DFT results

crystal & space group & case & theory & density of states within about 0.4 eV of the Fermi level [states/eV per atom] \\
\hline
HfTaGe & I4/mmm & Zr at the Hf position, x_Zr = 10% & HSEsol & 0.338 \\
Ca2Cu4Zn3Al & P-4m2 & - & DFT (r2SCAN) & 0.429 \\